First-principles data

r2SCAN run on YScAlN3 (Pmmm) (remark: doubtful: it includes the strain energy of another functional's geometry) finished: energy of mixing ΔE_mix (reference states: YSc2N3 and YAl2N3, both in space group Pmmm) = 15.89 meV per atom